Simulation summary

* a-SiO₂ slab with 4.1 surface OH per nm², reaction CCTBA → Co2(CO)5(C6H10)* + CO (CCTBA = dicobalt hexacarbonyl tert-butylacetylene), 1.45 nm² supercell, gas pressure 10 Pa: transition-state theory on r2SCAN+rVV10 (remark: this method missed its lab check on sticking probabilities; an approximate top, which may be no true saddle; an unconfirmed saddle; one patch of a glass that a learned potential made; the saddle may be that of another motion; the slab has a lower form; with estimated vibrations) base-10 logarithm of the unimolecular rate constant from the adsorbed state in s⁻¹ at 250 °C -1.9, log10(k_rev/s⁻¹) at 250 °C 9.4, log10 of the reactive sticking coefficient at 250 °C -11.8
* a-HfO₂ slab with 6.7 surface OH per nm², reaction O-[C3H9Si]* + ZnEt2 → O-ZnEt* + [C3H9Si]Et (ZnEt2 = diethylzinc) at a full inhibitor layer of (dimethylamino)trimethylsilane (bound by SiMe3(NMe2) + H* → SiC3H9* + C2H7N; 2.5 per nm²), less one molecule per cell,, 1.19 nm² supercell, gas pressure 10 Pa: transition-state theory on rev-vdW-DF2//r2SCAN+rVV10 (remark: not checked against measurements; one patch of a glass that a learned potential made; with estimated vibrations) base-10 logarithm of the unimolecular rate constant from the adsorbed state in s⁻¹ at 250 °C -7.8
* clean W(110) surface, reaction WF6 → WF5* + F* at a full inhibitor layer of bis(dimethylamino)dimethylsilane (bound by SiMe2(NMe2)2 → SiC4H12N* + C2H6N*; 1.3 per nm²), less one molecule per cell,, 1.48 nm² supercell, gas pressure 10 Pa: transition-state theory on optB88-vdW//r2SCAN+rVV10 (remark: not checked against measurements; with estimated vibrations) base-10 logarithm of the unimolecular rate constant from the adsorbed state in s⁻¹ at 400 °C 9.8
* clean Cu(111) surface, reaction Ru(dmpd)2 → C14H21Ru* + H* (by C-H scission; Ru(dmpd)2 = bis(2,4-dimethylpentadienyl)ruthenium) at a full inhibitor layer of aniline (bound by aniline → C6H6N* + ½ H2; 5.4 per nm²), 1.48 nm² supercell, gas pressure 10 Pa: transition-state theory on rev-vdW-DF2//r2SCAN+rVV10 (remark: not checked against measurements; a surface atom is drawn up, over an unknown barrier; from a constrained structure, not a true saddle; with estimated vibrations) base-10 logarithm of the unimolecular rate constant from the adsorbed state in s⁻¹ at 250 °C -18.0